First-principles data

With DFT-r2SCAN, we obtain for O trapped at a vacancy in Re (space group P63/mmc) (O next to 3 Re) a lowest of the three local vibrational mode energies of O (host atoms fixed) of 57 meV, a second-lowest of the three local vibrational mode energies of O (host atoms fixed) of 57 meV and an energy of the highest of the three local vibrational modes of O in a frozen host lattice of 65 meV.